Computed values

LDA predicts that Ta2O5(010) surface (space group Pmmn) (13.0 Å thick layer) has a calculated band gap of 0.74 eV. As measured, bulk Ta2O5 (phase not stated) has a band gap of 4.0 eV (approximate).

RPBE gives Ti3SeS2(010) surface (space group Cm) (8.2 Å thick layer) (remark: doubtful: it includes the strain energy of another functional's geometry) a specific surface energy of 1.33 J/m^2.